## cubic ReTa in Pm-3m
r²SCAN results
volume: 16.2 A^3/atom

## RuAl (110) grown on SrAl4O7 (001)
r²SCAN+rVV10 results
remark: this method failed a lab check: work of separation
W_sep: 1.56 J m⁻²

## PdIn/ZnS (110) Schottky junction
r²SCAN with HSE06 band edges results
remark: this method failed a lab check: a barrier's change between two contacts on one III–V crystal; this method failed a lab check: a barrier's change between two nitrides or other such compounds on Si or Ge
φ_Bn: 1.50 eV
φ_Bp: 1.86 eV

## rhombohedral NH4NaLi2Lu3Be2F17 in R3
HSE06 results
computed E_g^dir: 8.92 eV

## HfNI/BiITe van der Waals heterostructure
HSE06 with r²SCAN's spin-orbit shift results
computed band gap of BiITe: 1.17 eV
computed band gap of HfNI: 1.37 eV

## GdInO3 (11-20)/Sc2O2S (0001) interface
r²SCAN+rVV10 with HSE06 band edges results
remark: 4f levels left out
valence band discontinuity ΔE_v (positive if higher in GdInO3): -1.42 eV
conduction band discontinuity ΔE_c (positive if higher in GdInO3): -1.12 eV

## Cu2ZnGeS4 (110) grown on Mg2Sn (110)
r²SCAN+rVV10 results
W_sep: 1.13 J m⁻²
minimum interfacial distance: 2.39 angstrom
interface dipole potential step ΔV: 1.32 eV

## Hf (0001)/HfO2 (210) (polar orthorhombic hafnia structure)
r²SCAN+rVV10 results
interface spacing: 1.40 angstrom

## orthorhombic LuB3 in Amm2
r²SCAN results
volume: 10.4 A^3/atom

## BeSe (100) grown on hexagonal GaN (10-10), lattice match 2
r²SCAN+rVV10 results
W_sep: 1.64 J m⁻²
minimum interfacial distance: 1.60 angstrom
interface dipole potential step ΔV: 0.393 eV

## Au (110)/cubic CdS (110)
r²SCAN+rVV10 with HSE06 band edges results
remark: this method failed a lab check: a barrier's change between two metals on one substrate
φ_Bn: 0.628 eV
φ_Bp: 1.48 eV
experiment: Au on CdS: Schottky barrier for electrons 0.8 eV (photoemission)

## HoRh (111)/CuNbO3 (021)
r²SCAN+rVV10 with HSE06 band edges results
remark: this method failed a lab check: a barrier's change between two metals on one substrate; 4f levels left out
φ_Bn: 0.318 eV
φ_Bp: 1.92 eV

## ML WSSe (S side down) contacted by Pt3Sn (111)
r²SCAN+rVV10 with HSE06 band edges results
remark: this method failed a lab check: a barrier's change between two contacts, against spectra
φ_Bn: 0.819 eV
φ_Bp: 1.11 eV

## ErOs in Pm-3m
PBEsol results
volume: 18.5 A^3/atom

## InGaAs (In content 12.5%)–InAlP (In content 50%) heterointerface on GaAs(001)
HSE06 + SOC results
conduction band discontinuity ΔE_c (positive if higher in In0.5Al0.5P): 0.295 eV
valence band discontinuity ΔE_v (positive if higher in In0.125Ga0.875As): 0.815 eV
computed band gap of In0.125Ga0.875As: 1.09 eV
computed band gap of In0.5Al0.5P: 2.20 eV

## SiGe (Ge content 90.625%)–SiGe (Ge content 71.875%) heterointerface on Si0.375Ge0.625(001)
HSE06 + SOC results
conduction band discontinuity ΔE_c (positive if higher in Si0.28125Ge0.71875): -0.0701 eV
valence band discontinuity ΔE_v (positive if higher in Si0.09375Ge0.90625): 0.197 eV
computed band gap of Si0.09375Ge0.90625: 0.802 eV
computed band gap of Si0.28125Ge0.71875: 0.928 eV